First-principles data

K2PtC2 (P-3m1, no. 164), (10-10)-oriented surface, slab: large by the study of adsorption in HSE06 (starting from r2SCAN's structures) => H adsorption energy (HSE06) 0.56 eV
BaAgScTe3 (Cmcm, no. 63) by r2SCAN+rVV10 => K_0 43 GPa
GdMgAlO4 (P21/c) by r²SCAN (remark: the magnetic order is undecided) => maximum local moment m_max 6.87 μB, saturation magnetisation μ_0M_s 0.00 T, energy advantage of parallel spin alignment over the best alternative arrangement 0.0 meV per magnetic atom
LuY4Co4Al3 (Cmcm), neutral Y vacancy by r²SCAN => vacancy-induced change in total magnetic moment 0.22 μB
BaSi3O7 (P21, no. 4) by HSE06 => volume per atom 15 Å^3/atom
Zr3Ni6Al2 (Im-3m) by r²SCAN => D_calc 7.25 g cm⁻³, energy above the convex hull of competing phases 13 meV/atom, cohesive energy 5.30 eV per atom, Fermi-level density of states 0.76 per eV per atom
PdCO3 (Pnma, no. 62) by r2SCAN+rVV10 => K_0 49 GPa
Ga3Al2O6(AsO4) (Pmn21, no. 31) by r2SCAN+rVV10 => magnetic moment 0.0 μB/atom
CuAlSi2As4 (P-42m, no. 111) by r2SCAN+rVV10 => D_calc 4.44 g cm⁻³, energy above the convex hull of competing phases 36 meV/atom, cohesive energy 3.92 eV per atom
Mn3CuAl3Si (Amm2, no. 38) by r²SCAN => K_0 109 GPa
Hf7Mo9Si8 (Pm, no. 6), (110)-oriented surface by r²SCAN => surface energy per unit area 2.2 J m⁻²
CsPaO3 (Fd-3m, no. 227) by r²SCAN => volume per atom 20 Å^3/atom
KY2CuS4 (Cmcm) by HSE06 => calculated smallest valence-to-conduction band separation at the same k-point 2.08 eV
BaNb2Al20 (Fd-3m, no. 227) by r²SCAN => magnetic moment 0.0 μB/atom
FeCo5Si2 (P4/mmm, no. 123) by r²SCAN => calculated band gap 0.0 eV
U4N7 (Fd-3m) by r2SCAN+rVV10 => magnetic moment 0.3 μB/atom